{"formula": "amorphous Al2O3 with 7.2 F per nm²", "case": "surface Al atom (bonded to F and 3 O, and to O of the adsorbate; 1.5 Å below the adsorbate-free surface's top heavy atom) beside intact adsorbed AlMe2(OiPr), coverage 0.90 per nm²", "xc": "r2SCAN+rVV10", "remark": "one small patch, and a learned potential made the glass; the surface is metastable, as it has a lower form; a bond of the surface opens", "interatomic distance between bonded Al and F atoms [Å]": 1.82, "smallest bonded Al–O distance [Å]": 1.85, "d_max(Al–O) [Å]": 1.97, "length of the Al-O bond to the adsorbed species [Å]": 1.82}